{"compound": "amorphous InZnO_x (In/Zn = 5/1)", "system": "In atom (bonded to 6 O at 2.09 to 2.35 Å), defect-free, quenched sample 3", "method": "LAK on r2SCAN geometries", "remark": "such values missed their lab check, which had only other elements; a learned potential made the glass", "quadrupole coupling C_Q of ¹¹⁵In [MHz]": 191}
{"compound": "In-Ga-Zn oxide (amorphous, 3:2:1 metal atomic ratio)", "system": "In atom (with a share of the trapped electrons; neighbours O at 2.15, 2.18 and 2.33 Å; nearest metal In at 3.02 Å; 4.11 Å from the defect) at an O vacancy holding one H (charge -1; as H on metal; the missing O was bonded to 1 In, 1 Ga and 2 Zn; nearest metals Ga at 1.8 Å, Zn at 2.1 Å, In at 2.4 Å, Zn at 2.7 Å and Ga at 3.2 Å)", "method": "HSE06 on r2SCAN geometries", "remark": "such values missed their lab check, which had only other elements; a learned potential made the glass; it may ionize in a larger cell; metals trap two of the electrons, and in HSE06 such forms are almost never as stable as charge +1; the sign means little, as η is near 1", "quadrupole coupling C_Q of ¹¹⁵In [MHz]": 229, "field-gradient asymmetry η": 0.95}
{"compound": "amorphous InGaO_x (In/Ga = 2/1)", "system": "In atom (bonded to 5 O and 1 H; to 6 O without the defect; 1.95 Å from the defect) at an O vacancy holding two H (charge 0; as two H on metals; the missing O was bonded to 4 In; nearest metals In at 2.2 Å, In at 2.2 Å, In at 2.3 Å, In at 2.4 Å and Ga at 3.7 Å)", "method": "LAK on r2SCAN geometries", "remark": "such values missed their lab check, which had only other elements; a learned potential made the glass", "quadrupole coupling C_Q of ¹¹⁵In [MHz]": 227}
{"compound": "In-Ga-Zn oxide (amorphous, 5:1:3 metal atomic ratio)", "system": "In atom (with a share of the trapped electrons; neighbours O at 2.16, 2.20, 2.28 and 2.30 Å; nearest metal Zn at 2.80 Å; 1.94 Å from the defect) at an O vacancy (charge 0; the missing O was bonded to 2 In and 2 Zn; nearest metals Zn at 1.5 Å, In at 1.9 Å, In at 2.0 Å, Zn at 2.9 Å and Zn at 3.5 Å)", "method": "HSE06 on r2SCAN geometries", "remark": "such values missed their lab check, which had only other elements; a learned potential made the glass; the structure isn't a minimum in HSE06", "quadrupole coupling C_Q of ¹¹⁵In [MHz]": -218, "field-gradient asymmetry η": 0.64}
{"compound": "amorphous InZnO_x (In/Zn = 2/1)", "system": "In atom (bonded to 6 O at 2.12 to 2.33 Å), defect-free, quenched sample 5", "method": "r2SCAN with semicore states", "remark": "such values missed their lab check, which had only other elements; a learned potential made the glass", "quadrupole coupling C_Q of ¹¹⁵In [MHz]": -167}
{"compound": "amorphous In-Ga-Zn oxide (In:Ga:Zn = 3:1:1)", "system": "In atom (with a share of the trapped electrons; neighbours O at 2.09, 2.14 and 2.15 Å; nearest metal In at 2.89 Å; 2.1 Å from the defect) at an O vacancy holding one H (charge -1; as H on metal; the missing O was bonded to 4 In; nearest metals In at 2.1 Å, In at 2.1 Å, In at 2.5 Å, In at 2.6 Å and In at 2.8 Å)", "method": "r²SCAN", "remark": "such values missed their lab check, which had only other elements; a learned potential made the glass; it may ionize in a larger cell; metals trap two of the electrons, and in HSE06 such forms are almost never as stable as charge +1; the sign means little, as η is near 1", "quadrupole coupling C_Q of ¹¹⁵In [MHz]": 305, "field-gradient asymmetry η": 1}